Calculated properties

CuI3 (R-3m) was studied in r²SCAN+D4, where its atomic volume equals 38.1 A^3/atom.

Within r²SCAN, Ni2ZrYH6 (Amm2) is found to have an atomic volume of 8.5 A^3/atom.